Computed values

GdTiO3 in Pnma by r²SCAN+rVV10 => formation energy -3.56 eV per atom
lithium arsenide in P6$_{3}$/mmc by r²SCAN+rVV10 => lattice thermal conductivity in its best direction at 300 K by the Boltzmann equation in r2SCAN 3.53 W/(m K)
Heusler MgNi$_{2}$Sb by DFT-PBEsol => net magnetic moment 0.00 μB per atom
Cs$_{3}$AuSn$_{4}$ in Pmmn by DFT (r2SCAN) => formation energy -0.43 eV per atom
Ba$_{8}$In$_{8}$O$_{19}$ (010) in Cm by DFT (r2SCAN) => surface energy 0.93 J/m²
Mg$_{3}$Ga$_{2}$S$_{6}$ in R3 by r²SCAN+rVV10 with the gap of HSE06, with independent particles => highest principal long-wave refractive index 2.12, energy of the single oscillator that stands for its dispersion 7.2 eV
CuGa5Se4S4 in P-42m by r²SCAN+rVV10 => largest acousto-optic figure of merit for longitudinal sound 12.86 10⁻¹⁵ s³/kg, largest Brillouin figure n⁷p²/ρv 530 10⁻⁹ m² s/kg, change of the mean refractive index with pressure 8.72 10⁻³ per GPa, largest stress-optic coefficient 23.48 per TPa
Ga$_{2}$GeTe in I$\bar{4}$2d, start: r²SCAN by G0W0@r²SCAN => least direct gap by G0W0 from r2SCAN 1.33 eV, excess of the least direct gap over the band gap by G0W0 from r2SCAN 0.00 eV
ZrNiSi in Pnma by DFT (r2SCAN) => volume 14.8 Å³ per atom
InAsTe$_{3}$ in P2$_{1}$/c, temperature: 300 by DFT (r2SCAN) => lattice thermal conductivity along c at 300 K by the Boltzmann equation in r2SCAN 0.46 W/(m K)
Sc$_{3}$SbTe$_{3}$ in I4$_{1}$32 by DFT (r2SCAN) => free path beyond which half of the heat is carried at 300 K by the Boltzmann equation in r2SCAN 76.6 nm, share of the heat-carrying phonons' scattering that is by four-phonon collisions at 300 K by the Boltzmann equation in r2SCAN 6.1 %
Zn2SiTe4 in I-42m by Boltzmann equation in r²SCAN => share of the lattice thermal conductivity that is tunnelling between modes at 300 K by the Boltzmann equation in r2SCAN 1.08 %, ratio of the best direction's lattice thermal conductivity to the worst's at 300 K by the Boltzmann equation in r2SCAN 1.48, lattice thermal conductivity in its worst direction at 300 K by the Boltzmann equation in r2SCAN 4.71 W/(m K), mean width of the phonons, as a share of their frequency, in r2SCAN at 300 K 1.0 %, mean lattice thermal conductivity at 300 K by the Boltzmann equation in r2SCAN 5.45 W/(m K)
phenacite-type germanium nitride by DFT (r2SCAN) => density 5.27 g/cm³, energy above competing phases -155 meV/atom, cohesive energy 4.56 eV/atom [measured: Ge3N4 (phase not stated): density = 5.25 g/cm³ (300 K)]
Na4GaAl2Si3O12Br in Cc, (010) surface by DFT (r2SCAN) (remark: perhaps lowered by a distortion) => surface energy 1.28 J/m²
Mg$_{3}$Nb$_{2}$O$_{8}$ in Cmce by G0W0 with spin-orbit coupling => calculated band gap 7.23 eV
BaYSi4N7 in P63mc, (11-20) surface by DFT (r2SCAN) => ionization potential 5.74 eV